[revTPSS] ordered SrCaSn₀.₂₅Ge₀.₇₅ in Pm (remark: doubtful: it includes the strain energy of another functional's geometry): mixing energy relative to SrCaSn and SrCaGe in the Pnma structure = 5.793 meV per atom
[r2SCAN] Cd5HgS6 in Cm, (010) surface, 12.6 Å film: ionisation energy = 6.10 eV